{"compound": "reaction Ti(cyclo[CCHCHCHCHCH])* → Ti* + cyclo[CCHCHCHCHCH]* on Si-terminated C49-TiSi2(021) (axes a < c < b)", "method": "rev-vdW-DF2", "stretched Ti-C bond length in the TS geometry (bond breaking) [Å]": 2.40, "magnitude of the imaginary vibrational wavenumber at the saddle point, slab kept rigid [cm⁻¹]": 76, "net Bader charge on the adsorbate in the activated complex [e]": 0.05, "ΔE_ZPE‡ for the forward reaction [eV]": -0.05}
{"compound": "Ti(CH3C(CH2)CH3)Cl3(ad) → TiCl3(ad) + CH3C(CH2)CH3(ad) (γ-TiAl(110) slab, Al termination)", "method": "rev-vdW-DF2", "stretched Ti-C bond length in the TS geometry (bond breaking) [Å]": 2.42, "magnitude of the imaginary vibrational wavenumber at the saddle point, slab kept rigid [cm⁻¹]": 39, "net Bader charge on the adsorbate in the activated complex [e]": -1.67, "ΔE_ZPE‡ for the forward reaction [eV]": -0.02}
{"compound": "reaction Ti(Cp)* → Ti* + (Cp)* on Al-terminated Al3Ti(110)", "method": "rev-vdW-DF2", "stretched Ti-C bond length in the TS geometry (bond breaking) [Å]": 3.42, "magnitude of the imaginary vibrational wavenumber at the saddle point, slab kept rigid [cm⁻¹]": 37, "net Bader charge on the adsorbate in the activated complex [e]": -0.35, "ΔE_ZPE‡ for the forward reaction [eV]": -0.06}
{"compound": "reaction Ti(N(CH3)2)2(Cp)* → Ti(N(CH3)2)2* + (Cp)* on N/Ti-terminated TiN(100)", "method": "rev-vdW-DF2", "remark": "DFT didn't follow the whole path", "stretched Ti-C bond length in the TS geometry (bond breaking) [Å]": 3.11, "magnitude of the imaginary vibrational wavenumber at the saddle point, slab kept rigid [cm⁻¹]": 81, "net Bader charge on the adsorbate in the activated complex [e]": -0.50, "ΔE_ZPE‡ for the forward reaction [eV]": -0.12}
{"compound": "the reaction Ti(cyclo[CCHCHCHCH])(Cp)* → Ti(Cp)* + cyclo[CCHCHCHCH]* on Si-terminated TiSi(210) (axes b < c < a)", "method": "rev-vdW-DF2", "stretched Ti-C bond length in the TS geometry (bond breaking) [Å]": 3.16, "magnitude of the imaginary vibrational wavenumber at the saddle point, slab kept rigid [cm⁻¹]": 69, "net Bader charge on the adsorbate in the activated complex [e]": -0.74, "ΔE_ZPE‡ for the forward reaction [eV]": 0.00}